Computed values

compound, symmetry, case, functional, remark, electron effective mass [m_0]
RuAsSe, P21, -, r²SCAN, doubtful, 0.73
intermetallic LiLuNiPb, "F-43m, no. 216", "(001) biaxial strain, ε = +1%", MS-B86bl, doubtful: the gap is so narrow that the bands may be inverted, 0.62
Rb3Cl2Br, "P-3m1, no. 164", -, GGA-PBEsol, -, 0.40
Cu3BrI2, "Imm2, no. 44", -, GFN1-xTB (tight binding), -, 0.21
LiNbO3-type ZnSnO3, "R3c, no. 161", -, HSE, -, 0.23
Cs2NiBrCl5, "I4mm, no. 107", -, r²SCAN, doubtful, 1.10
C4Br2F6Te, C2/c, -, r2SCAN+D3(BJ), doubtful, 3.48
BaSr5O6, C2/m, -, GGA-PBEsol, doubtful, 0.50
SiCl3, "R-3, no. 148", "(0001) biaxial strain, ε = -2.4%", HSE06+D3, -, 1.54
Se, "C2/c, no. 15", -, TASK, -, 0.37
NOClF4, "I4cm, no. 108", pressure: 1 GPa, rev-vdW-DF2, -, 2.11
Na5HF4, "C2/m, no. 12", -, r²SCAN, -, 0.71
Ca2AlGaSn2H2, "P3m1, no. 156", -, r²SCAN, -, 0.29
cadmium tin oxide CdSn3O4, "I4mm, no. 107", -, DFT-LDA, -, 0.69
NaB6C, "Amm2, no. 38", "(001) biaxial strain, ε = +1%", r²SCAN, -, 0.35
ZrTeSe4, C2/m, "+3% biaxial strain in the (100) plane, other dimensions held", HSE06+D3, -, 0.16
C6H2F4O2, "P21/c, no. 14", -, r2SCAN+D3(BJ), -, 0.62
C18H4F4N4S4, "P-1, no. 2", pressure: 1 GPa, HSE06+D3, doubtful, 1.93
Ba2PbWO6, C2/m, -, GGA-PBEsol, doubtful, 0.55
Ge2ZnO2Cl2, "C2/m, no. 12", -, DFT-LDA, -, 0.66
C10H22MgN4O16P4, "P-1, no. 2", -, HSE06+D3(BJ), doubtful, 6.25
C16H14IN3S2, "P1, no. 1", -, r2SCAN+D3(BJ)-ATM, -, 3.77
rubidium chloride RbCl2, "I4/mmm, no. 139", "(110) biaxial strain, ε = -1.5%", HSE, -, 1.41
Pb3Zn2CdS3Se3, "Cm, no. 8", -, r²SCAN, doubtful, 0.96
Cd5Be2S6Se, "R3m, no. 160", -, GGA-PBEsol, -, 0.17
Ga5As2P3, I-4m2, -, GGA-PBEsol, -, 0.08
YOCl, "R-3m, no. 166", -, rev-vdW-DF2, -, 1.29
C6H16O14, P-1, -, rVV10, -, 0.67
C4H7N3Te2, "P21/c, no. 14", -, r2SCAN+D3(BJ), "doubtful: the cells may differ in a second way, such as a distortion that only some of them made, so their differences needn't come from the stated change", 0.37
BiNS2F6, Cmmm, -, HSE06+D3, doubtful, 1.22
C10H2I2O2S2, "P21/c, no. 14", pressure: 1.5 GPa, rVV10, -, 2.18
Ga4Al4P5As3, "Pmm2, no. 25", -, mBJ, doubtful, 0.33